First-principles data

Formula	Space group	Case	Functional	Remark	Result	experimental value
wurtzite AlN	P63mc	O on N's site next to Si on Al's site, charge -1, spin 1/2, about Cs symmetry, nucleus: Si with 3 N at 1.83 to 1.96 Å, part of the defect and with the most spin	DD-PBE0 on HSE06 geometries	the isotropic part lacks core polarization	isotropic hyperfine interaction with the ²⁹Si nucleus 134 MHz; axial component b of the ²⁹Si hyperfine tensor (A∥ = a + 2b) -26.1 MHz	-
zinc blende ZnS	-	Cr incorporated on the Zn sublattice (Cr(Zn)), net spin 4 μB at charge 0 and 5 μB at charge -1	HISS	this method missed its lab check	transition level ε(-1/0) measured from the VBM 3.08 eV; transition level ε(-1/0) measured down from the CBM 0.84 eV	ZnS (phase not stated): defect level above the valence band = 2.48 eV (for Cr, acceptor (-/0), substitutional on cation site), defect level above the valence band = 2.78 eV (for Cr, single acceptor (0/-), optical value)
gaseous Cr(CO)4(NMe3)⁺	-	quartet, cation of: tetracarbonyl(trimethylamine)chromium	ωB97X-D3(BJ)	a ground state's spin is unsure	Cr(center)–C(ligand) distance 2.016 Å; r(Cr-N) 2.196 Å; narrowest C–Cr–C angle 88 deg; largest C–Cr–C bond angle 159 deg; smallest ∠(C–Cr–N) 99 deg; largest C–Cr–N bond angle 102 deg	-
4H-SiC	P63mc	Ge on Si's site next to Si on C's site, on the hexagonal site of Si and the quasi-cubic site of C, net spin 1 μB at charge +1 and 0 μB at charge 0	r2SCAN meta-GGA	the same atoms are lower as another defect; this method missed its lab check	transition level ε(0/+1) measured from the VBM 0.06 eV; transition level ε(0/+1) measured down from the CBM 2.55 eV	-
the reaction Ir(C2H4)2(Cp)* + O* → Ir(C2H4)2* + cyclo[CH(O)CHCHCHCH]* on Ir(211)	-	-	harmonic transition-state theory on RPBE//rev-vdW-DF2	an adsorbate's ring lies on the surface, and has nearly left its metal; the barrier may be far too high, as the path may not begin at the reactant's lowest pose; only an estimate, as no saddle converged	log10 of the forward rate coefficient in s⁻¹ per surface site at 200 °C, for unit coverages of the reactants -7.9; log10 of the forward rate coefficient in s⁻¹ per surface site at 300 °C, for unit coverages of the reactants -4.0; log10 of the forward rate coefficient in s⁻¹ per surface site at 400 °C, for unit coverages of the reactants -1.3	-
gas-phase formation of SiH₂ClSCH₃ and HCl from SiH₂Cl₂ and CH₃SH by protonolysis	-	-	PW6B95-D3(BJ)//ωB97X-D3(BJ)	the same calculation in ωB97M-V missed its lab check on activation energies; part of the path wasn't followed, so the barrier may be higher	ΔH‡(298 K) relative to separated reactants on the singlet surface 89.0 kJ/mol	-
Sr adatom on free-standing 1H-WS₂ monolayer with a WS_3 vacancy cut from the upper face, one W removed with three of its S neighbours	-	-	r2SCAN+rVV10	not checked against measurements; leaving the opening costs more	through-layer migration barrier for an atom landing on the upper face, relative to its landing site 2.01 eV; out-of-plane diffusion barrier across the sheet from the bottom side, from the landing site 2.10 eV	-
interstitial H near the interface of HfO₂/SiO₂ on Si(110)	-	3.4 Å into the Si from interface 1, the upper (110) face of Si against SiO2, bonded to 2 Si at charge +1, bonded to 1 Si at charge -1	TASK	one site in one model; a metastable level in HSE06; its depth differs with its charge; the same calculation in HSE06 missed its lab check	(0/-1) charge transition level above the Si VBM 0.73 eV	-
wurtzite AlN with 25% Y on the cation sublattice, the Y atoms filling neighboring basal planes in turn	-	stress-free, Al36Y12N48 cell, uniform polarization reversal through the layered hexagonal structure	r2SCAN meta-GGA	not checked against measurements	ΔEsw (switching barrier) 322.9 meV per formula unit; energy of the switched state relative to the initial state, with the dopant sites unchanged 0.1 meV per formula unit	-
ZnF₂(110)	-	top Zn atom (originally bonded to 5 F) carrying 1 tfac (the surface has 1 F fewer; tfac = trifluoroacetylacetonate), 1.65 nm² cell	r2SCAN+rVV10	-	q_Bader(Zn) 1.53 e; total ligand charge by Bader partitioning -0.70 e; outward displacement of the Zn atom 0.17 Å; minimum bond length of the Zn atom to the surface 2.04 Å; remaining surface coordination of the Zn atom, ligands excluded 5	-
reaction Ru(cymene)(tmm)* → Ru(CH2C(CH)CH2)(cymene)* + H* on Ru(0001) precovered with 7.5 NH per nm²	-	1.59 nm² cell, cymene: p-cymene, tmm: trimethylenemethane	harmonic transition-state theory on optB88-vdW//rev-vdW-DF2	the same calculation in rev-vdW-DF2 missed its lab check on clean surfaces' barriers; the layer has a lower arrangement that the search missed; any barrier to entering the layer is left out; may be too fast, as any rise to the separated fragments isn't counted	log10 of the unblocked reaction probability per gas-surface encounter at 300 °C (no blocking by the layer) -2.9	-
hexagonal molybdenum monocarbide	P-6m2	Ni diffusion via vacancies, on Mo's site, paired with a vacancy of Mo	RPBE on r2SCAN geometries	the same calculation in r2SCAN missed its lab check	diffusion activation energy at constant vacancy concentration 2.29 eV	-
monolayer WS₂ with an adsorbed Re_2 cluster	-	lowest form found, unreacted with the surface	rev-vdW-DF2	the same calculation in r2SCAN+rVV10 missed its lab check; the intact adatom is only metastable; rests on an intact structure that is metastable against reacting with the surface	energy gain per atom on clustering of isolated adatoms (positive if clustering is favorable) 1.80 eV; binding energy of one atom to the rest of the adsorbed cluster, relative to an isolated adatom (positive if bound) 3.60 eV	-
beta-Ga2O3	C2/m	W on Ga's site, octahedral Ga site, charge +2, 1 unpaired electron, no free-carrier scattering, 1e20 defects/cm³	HSE06 (partly with r2SCAN force constants) + T-matrix and Boltzmann transport	the same calculation in r2SCAN missed its lab check on dopants that give free carriers; leaves out scattering by the defect's spin or reorientation; the longest shear waves are probably too slow	average phonon-defect relaxation rate 1/τ at 1 THz, mass mismatch only 0.25 ns⁻¹	-
amorphous In-Ga-Zn oxide (In:Ga:Zn = 4:1:1)	-	In atom (bonded to 6 O at 2.10 to 2.28 Å), defect-free, quenched sample 5	HSE06 on r2SCAN geometries	such values missed their lab check, which had only other elements; a learned potential made the glass	indium-115 quadrupolar coupling C_Q -216 MHz	-
surface step HI* + O* → OH* + I* on Si-terminated HfSi(210) (axes b < c < a)	-	-	optB88-vdW//rev-vdW-DF2	not checked against measurements	reaction energy E_rxn, non-interacting separate adsorbates -0.63 eV	-
cubic boron arsenide	F-43m	Au on B's site at the B core of the 30° Shockley partial, Burgers vector 1/6⟨112⟩, line along ⟨110⟩, glide plane (111), core structure: glide set, with its core atoms paired along the line, one defect per 13.5 Å of line	dielectric-dependent r2SCAN hybrid on r2SCAN geometries	the same calculation in r2SCAN missed its lab check in Si	binding energy to the dislocation (positive = attractive) for a mid-gap Fermi level, charge state 0 at the core and -1 in the bulk 1.82 eV	-
substitutional Sc on one Al site 2.8 Å below the Al-terminated RuAl(100) surface	-	-	rev-vdW-DF2	-	height of Sc relative to the top atomic plane of the clean surface -2.82 Å; Sc displacement from the ideal lattice site 0.00 Å; shortest d(Sc–Ru) 2.64 Å; shortest d(Sc–Al) 2.88 Å; partial charge on Sc from Bader analysis 1.37 e; max. host atom displacement 0.10 Å	-
short-circuited Pt(111)/wurtzite Al₀.₆₇Sc₀.₃₃N(0001)/Pt(111) capacitor	-	8 cation planes thick, ordered alloy with zigzag chains of the rarer cation, fcc Pt strained to fit the film, abrupt single-domain model, with Hf in place of all the outermost cations at its top interface, polarized away from the top interface, at the interface that the polarization points toward	r2SCAN+rVV10	not checked against measurements	interfacial Al–Pt contact density (Al in the film, Pt in the electrode) 14.5 per nm²; d_min(Al_film–Pt_electrode) 2.52 Å; average contact length d_avg from aluminum in the film to platinum in the electrode 2.77 Å; interfacial Sc–Pt contact density (Sc in the film, Pt in the electrode) 14.5 per nm²; d_min(Sc_film–Pt_electrode) 2.67 Å; average contact length d_avg from scandium in the film to platinum in the electrode 3.15 Å	-
chlorinated monoclinic HfO2(-111), with 9.2 Cl per nm²	-	ligand transfer Cl* + Zn(CH3)2 → CH3* + ZnCl(CH3), which hands CH3 to a top Hf atom (originally bonded to 4 O and 3 Cl), 1.31 nm² cell	rev-vdW-DF2//r2SCAN+rVV10	not checked against measurements; a far lower form of the product probably exists; includes the strain of a crowded layer; the product has a lower form	ΔE (separated reactants → separated products) 1.33 eV; E_des of the gaseous product 0.71 eV	-
trigonal Ni₂Al₃	P-3m1	cleavage on the (10-10) plane, D513 structure, cut between atomic planes 1.16 Å apart, with Al outermost on one side and Ni and Al on the other	r2SCAN meta-GGA	-	rigid decohesion energy at an opening of 0.15 Å 0.111 J/m^2; rigid decohesion energy at an opening of 0.3 Å 0.379 J/m^2; rigid decohesion energy at an opening of 0.45 Å 0.731 J/m^2; rigid decohesion energy at an opening of 0.6 Å 1.116 J/m^2; rigid decohesion energy at an opening of 0.8 Å 1.631 J/m^2; rigid decohesion energy at an opening of 1.05 Å 2.211 J/m^2	-
H-covered Ge(100)-(2×1) at 1 ML (one H per dimer atom)	-	reaction Ge-H* + Hf(NEtMe)4 → Ge-NEtMe* + HfH(NEtMe)3 (ligand's swap with surface hydrogen), 1.28 nm² cell	rev-vdW-DF2//r2SCAN+rVV10	not checked against measurements	energy of adsorption before reaction, with negative values for bound states -0.76 eV; energy of the separated products relative to the separated reactants 0.75 eV; reaction energy from separated reactants to adsorbed products, before desorption 0.00 eV; product desorption energy 0.76 eV	-
tetragonal hafnium silicate	I4₁/amd	complex of a Si-on-Hf antisite defect and an interstitial H atom (Si(Hf)–Hᵢ), charge -1	r2SCAN meta-GGA	-	net Bader charge of one silicon atom located 3.8 Å from the centre of the defect 3.18 e	-
V_O defect in amorphous In-Ga oxide, In/Ga = 3/1	-	180-atom sample no. 5	HSE06 + transition-state theory with r2SCAN prefactors	a learned potential made the glass; not checked against measurements; corrected for the glass's own relaxation	log10 of the diffusion prefactor in cm²/s (charge +2, 100 to 400 °C) -1.4	-